Simulation summary

compound, space group, system, method, mean atomic volume [Å³ per atom]
MgY₂Te₄, "P6̄m2, no. 187", "(0001) biaxial strain, ε = +2%", MACE-MPA-0 (machine-learned potential), 42
KScZr₂O₆, "Amm2, no. 38", -, SevenNet-0 (machine-learned potential), 15
gallium antimonide (GaSb), -, -, revPBE, 31
SrZnNF, "P4/nmm, no. 129", -, TPSS, 14